First-principles data

monoclinic CoSc2Si3 (#8) / r2SCAN / shear modulus G 67.7 GPa / modulus of elasticity in tension 171 GPa / Poisson ratio (ν) 0.26 / density ρ 4.23 g/cm³ / bulk modulus 118 GPa / elastic anisotropy (universal index) 0.40
cubic GdHg (#221) / r2SCAN / density of electronic states at ε_F 0.66 per eV per atom
triclinic C9H17B10NO (#2) / HSE06 / calculated electronic band gap 4.62 eV
monoclinic O3YZr (#5) / r2SCAN / stiffness coefficient c46 0.5 GPa
RbH2PO3Se (Cm) / r2SCAN / DOS effective mass m_d* of the conduction band 0.44 m0 / 300 K effective density of conduction-band states N_C 7.3e+18 per cm³ / energy separation to the next conduction band 1.43 eV / m_h 4.6 m0 / density-of-states mass m_d* for holes 7.9 m0 / effective density of states for holes at T = 300 K 5.5e+20 per cm³
rhombohedral Ac3Na4S8Sc (#166) / r2SCAN+rVV10 / average QTAIM charge of Na 0.87 e / average QTAIM charge of Sc 1.92 e / average QTAIM charge of Ac 2.03 e / average QTAIM charge of S -1.43 e
orthorhombic Ge2Pd4Sc3Si2 (#71) / r2SCAN / ħω_p 3.00 eV / RMS Fermi velocity 3.73 ×10⁵ m/s / λ × ρ_0 22.5 ×10⁻¹⁶ Ω m² / lowest free-carrier plasma energy 2.35 eV / maximum plasma energy ħω_p 3.69 eV / ρλ product along the best axis 16.9 ×10⁻¹⁶ Ω m²
trigonal Cu8In3Zr (#156) / r2SCAN / density of electronic states at ε_F 0.32 per eV per atom